Formula, Space group, System, Method, Remark, Formation energy [eV]
La2AsSe, I4_1/amd, "neutral Se-site vacancy (VSe), 32-atom supercell, referenced to the pure elements", LDA, doubtful: it includes the strain energy of another functional's geometry, 4.85
YZrZn4, F-43m, "neutral Zr vacancy, 24-atom cell, from the pure elements", r2SCAN, -, 0.73
Ta6W5Ru, Immm, "neutral Ru-on-W antisite (site 3 of 3), 24-atom cell, from the pure elements", SOGGA, doubtful: it includes the strain energy of another functional's geometry, -0.67
Al2GaB3N6, P31m, "neutral B-site vacancy (VB), 36-atom supercell, referenced to the pure elements", PET-OMat-S (machine-learned potential), -, 5.07
Mn2AlSi, P4/mmm, "neutral Al vacancy, 32-atom cell, from the pure elements", r2SCAN, "doubtful: the cells may be in different spin or electronic states, so their differences needn't come from the stated change", 0.72
WSn3S5Se3, Cm, "neutral W-on-Sn antisite (next to 5 S and 1 Se), 24-atom cell, from the pure elements", HSE06, doubtful: it includes the strain energy of another functional's geometry, -0.94
In7GaSe6S2, P3m1, "neutral Ga-on-In antisite defect (GaIn) (site 7 of 7), 48-atom supercell, referenced to the pure elements", N12, doubtful: it includes the strain energy of another functional's geometry, -0.26
V2WTa2C5, R3m, "neutral W-on-Ta antisite defect (W_Ta) (site 1 of 2), 40-atom supercell, referenced to the pure elements", SOGGA, doubtful: it includes the strain energy of another functional's geometry, 1.52
Mg5In2Ga, C2/m, "neutral Ga-site vacancy (VGa), 32-atom supercell, referenced to the pure elements", r2SCAN+SOC, doubtful: it includes the strain energy of another functional's geometry, 1.53
KCuS, P6_3/mmc, "neutral Cu self-interstitial (Cu_i), 24-atom supercell, referenced to the pure elements", PBEsol, -, 2.96
Rb2Mn3Se4, Ibam, "neutral Mn-site vacancy (VMn) (site 2 of 2), 36-atom supercell, referenced to the pure elements", HSE06, not the ground state; doubtful: it includes the strain energy of another functional's geometry, 3.59
ZrPd6Zn, P4/mmm, "neutral Zn-on-Pd antisite (site 2 of 2), 32-atom cell, from the pure elements", SevenNet-l3i5 (machine-learned potential), -, -0.19
BaIr2B2, I4/mmm, "neutral C at an interstitial site (C_i), 25-atom supercell, referenced to the pure elements", PET-OMAD-S (machine-learned potential), -, 0.47
Mg3Zn4O7, R3, "neutral Mg-site vacancy (VMg), 28-atom supercell, referenced to the pure elements", r2SCAN, -, 8.89
PtS2, -, "neutral Pt-on-S antisite defect (PtS) in a sheet, S-rich environment, 36 atoms per supercell", revTPSS, doubtful: it includes the strain energy of another functional's geometry, 3.20
HfTiMo2N2, Pm, "neutral Hf-site vacancy (VHf), 24-atom supercell, referenced to the pure elements", r2SCAN+SOC, doubtful: it includes the strain energy of another functional's geometry, 2.48